Crystal & System & Functional & Remark & net growth per cycle of ruthenium at a deposition temperature of 400 °C [atoms/nm²] \\
\hline
thermal ALD of Ru on Ru(0001) from RuH2(PF3)4, then (CH3)3CNH2 & doses: 10 Pa for 2 s then 100 Pa for 10 s, with 5 s purges & a mean-field microkinetic model on r2SCAN+rVV10//rev-vdW-DF2 (worse than guessing on published processes) & this model missed its lab check; no growth of Ru, with solid RuP favoured; that may be false, as this functional puts deposition too far uphill; the precursor alone deposits more if its residues can form a compound & 0.00 \\